Computed values

Task: estimate the HSE06 result for Fr4Na4Te3Se (#107) (remark: doubtful: it includes the strain energy of another functional's geometry).
Answer: energy of mixing from FrNaTe and FrNaSe in the P4/nmm structure 6.817 meV/atom